compound  space group  case  theory  remark  result
gas-phase oxidative insertion of Ir(cod)(acac) into CH3OH to form IrH(CH3O)(cod)(acac)  -  acac: acetylacetonate, cod: 1,5-cyclooctadiene  r²SCAN-D4//ωB97X-D3(BJ)  the same calculation in ωB97M-V missed its lab check on transition metals' reaction enthalpies; a species has a lower, rearranged form  enthalpy of reaction at 298 K 14.9 kJ/mol
a-In–Ga–Zn–O with cation ratio In:Ga:Zn = 2:2:1  -  O atom (of a hydroxyl; neighbours In at 2.16 Å (which has 5 O), In at 2.24 Å (6 O), In at 2.30 Å (6 O); H at 1.020 Å; 1.02 Å from the defect) at interstitial H (charge +1; as a hydroxyl; nearest metals In at 2.3 Å, In at 2.6 Å, In at 2.7 Å, In at 2.7 Å and Ga at 3.0 Å), broadened by 1 eV, energy scale aligned to the experimental peak of ZnO  r²SCAN with half a core hole  such values missed their lab check; a learned potential made the glass; includes a lasting rearrangement of the glass  O K-edge onset energy (σ = 0.25 Mb) 533.03 eV; center of mass of the O K-edge XAS spectrum between 528 and 548 eV 539.92 eV; photon energy of the 1st of 3 absorption maxima at the oxygen K edge 534.8 eV; energy position of oxygen K-edge XANES peak 2 of 3 541.2 eV; photon energy at the 3rd of 3 O K-edge absorption maxima 544.9 eV
Ni2Si  Pnma  Ag migration by the interstitial mechanism, axes b < a < c  r2SCAN  -  QB(Ag, TS) from Bader charge analysis -0.34 e; μ(Ag) at the transition state 0 μB; relaxation volume at the saddle point 27.5 Å3; minimum Ag-Si distance at the transition state 2.23 Å; minimum Ag-Ni distance at the transition state 2.29 Å
amorphous InGaZnO4 (cooled at 3 K/ps)  -  O atom (bonded to 3 In and 1 Ga; 3.40 Å from the defect) at an O vacancy with one H 2.9 Å away (charge -1; as H on metal; the missing O was bonded to 3 In; the metals nearest to the vacant site are In at 1.9 Å, In at 1.9 Å, In at 2.0 Å, Zn at 2.9 Å and Ga at 3.5 Å)  HSE06 on r²SCAN geometries  such values missed their lab check; a learned potential made the glass; metals trap two of the electrons, and in HSE06 such forms are almost never as stable as charge +1; includes a lasting rearrangement of the glass  ¹⁷O quadrupole coupling C_Q (eQV_zz/h) -2.59 MHz
Ru(10-10) with 9.8 F per nm² on its terrace  -  etch step *RuO2 + *F → RuO2F(g) (the Ru is an adatom, and takes F from the terrace), 0.92 nm² cell  RPBE//r²SCAN+rVV10  not checked against measurements; its electronic state is in doubt; r2SCAN+rVV10's magnetism here may be an artefact  ΔE_rxn (to adsorbed products) -0.01 eV; reaction energy with the product kept adsorbed in its lowest-energy geometry found -0.69 eV
Pca2₁ ZrO2  -  (011) film, 0% biaxial strain, homogeneous switching via the tetragonal phase  r²SCAN+rVV10  -  mean anion travel with respect to the cation sublattice 0.576 Å; mean effective charge of an anion over its switching displacement -1.97 e
Ni_Si at the coincidence-site interface between C54 TiSi2(001) and 3C-SiC(111) terminated by Si  -  one solute atom per 0.59 nm², matched at 3:7 surface cells, rotated by 10.7°, SiC strained by 1.6% and 1%, with a the shortest axis and c the longest  r2SCAN  not checked against measurements; an idealized interface, with no sites tried inside the SiC; includes a transfer of charge that parted faces wouldn't have  energy change on moving a substitutional solute atom from bulk TiSi2 to the SiC fracture surface -0.33 eV
elementary step CH3CH* + * → CH3* + CH* on Al-terminated NiAl(100)  -  -  optB88-vdW//rev-vdW-DF2  the same calculation in rev-vdW-DF2 missed its lab check  forward activation barrier from the adsorbed reactant 1.97 eV
the reaction Ti(CH3)Cl3* → Ti(CH3)Cl2* + Cl* on Al-terminated γ-TiAl(110) precovered with 8.8 H per nm²  -  1.37 nm² cell  harmonic transition-state theory on rev-vdW-DF2  this method missed its lab check on clean surfaces' barriers; may be too fast, as any rise to the separated fragments isn't counted  decadic logarithm of the forward rate coefficient in s⁻¹ at 200 °C 7.3; decadic logarithm of the forward rate coefficient in s⁻¹ at 300 °C 8.3; decadic logarithm of the forward rate coefficient in s⁻¹ at 400 °C 9.0; log10 of the reactive sticking probability at 300 °C, assuming no blocking by the layer 0.0
hydroxylated monoclinic HfO2(001), with 7.6 bridging OH per nm², then modified (OH replaced by F: 5.7 per nm²)  -  recoil ejection of HfF from the surface, E_kick = 16.4 eV away from the surface along its normal, on HfF as a whole incl. bridging ligands, single run, 4 Hf-O, 1 Hf-F and 1 F-Hf anchoring bonds, Hf 1.16 Å below the topmost atom, 1.06 nm² cell, 0 K  r²SCAN molecular dynamics  may be off, as the trajectory didn't conserve energy well  ΔE_pot(t = 13.3 fs) 1.89 eV; ΔE_pot(t = 28.3 fs) 3.97 eV; ΔE_pot(t = 43.3 fs) 5.91 eV; ΔE_pot(t = 62.8 fs) 8.53 eV; ΔE_pot(t = 85.3 fs) 10.49 eV; ΔE_pot(t = 118.3 fs) 10.21 eV
atomic Cl adsorbed on Si-terminated TaSi2(10-12) precovered with 5.9 Si per nm²  -  1.53 nm² cell  RPBE//rev-vdW-DF2  the same calculation in rev-vdW-DF2 missed its lab check on clean surfaces; the search may have missed a lower arrangement of the layer  binding energy to the surface (negative if bound) -3.06 eV; change in adsorbate binding energy from the clean surface (positive = weakened, negative = strengthened) 0.05 eV
GaP  -  Mg-H pair (Mg_Ga–H_i), charge -1, spin 1/2, about Cs symmetry, nucleus: Ga with 4 P at 2.37 to 2.49 Å, with the most spin  PBEsol on HSE06 geometries  this charge is never the stable one; the isotropic part lacks core polarization  Fermi contact term for ⁶⁹Ga 1300 MHz; ⁶⁹Ga anisotropic hyperfine parameter b (A∥ = a + 2b) 37.6 MHz
single V atom adsorbed on Hf(0001)  -  -  PBEsol  the same calculation in r2SCAN+rVV10 missed its lab check on metal adatoms  adatom adsorption energy, E_ads = E(slab+atom) − E(slab) − E(atom) -4.365 eV
Al2SbAs  P-4m2  Ta on Al's site, an ordered alloy, with the pure elements as reservoirs  rev-vdW-DF2 with HSE06 band edges  not checked against measurements  defect formation energy E^f for a mid-gap Fermi level 2.96 eV; equilibrium charge state for a mid-gap Fermi level 1 e
GaSb  F-43m  silicon on the antimony sublattice at the Ga-core 30° Shockley partial dislocation, Burgers vector 1/6⟨112⟩, line along ⟨110⟩, glide plane (111), core structure: glide set, with its core atoms paired along the line, one defect per 17.3 Å of line  r2SCAN  this method missed its lab check in Si; includes the potential of a charged line, which depends on the cell  segregation energy to the dislocation with EF at VBM + 0.09 eV, sign chosen so that positive means attraction -0.01 eV; segregation energy to the dislocation with EF at VBM + 0.36 eV, sign chosen so that positive means attraction -0.01 eV
dissociation of adsorbed Si2Cl6 into adsorbed SiCl2SiCl3 and Cl on the F-covered, Si-terminated NbSi2(10-12) surface (13.7 F nm⁻²)  -  supercell area of 1.53 nm²  harmonic transition-state theory on RPBE//rev-vdW-DF2  the surface itself rearranges; may include a further rebuilding of the surface; may be too fast, as any rise to the separated fragments isn't counted; the reactant is unbound in this method, so this means little  decadic logarithm of the forward rate coefficient in s⁻¹ at 200 °C -15.9; decadic logarithm of the forward rate coefficient in s⁻¹ at 300 °C -11.0; decadic logarithm of the forward rate coefficient in s⁻¹ at 400 °C -7.6